{"formula": "amorphous InGaZnO4 of low density (5.53 g/cm³)", "case": "nearest metal to an H on metal at an O vacancy holding two H (charge 0)", "xc": "LAK on r2SCAN geometries", "remark": "such values missed their lab check, which had only other elements; a learned potential made the glass; some sites aren't minima in HSE06", "size of the quadrupole coupling C_Q of ¹¹⁵In (mean over 6 sites where that is In) [MHz]": 382, "size of the quadrupole coupling C_Q of ¹¹⁵In (lowest of 6 sites where that is In) [MHz]": 107, "size of the quadrupole coupling C_Q of ¹¹⁵In (highest of 6 sites where that is In) [MHz]": 603, "scatter (1σ) of the size of the quadrupole coupling C_Q of ¹¹⁵In (over 6 sites where that is In) [MHz]": 202}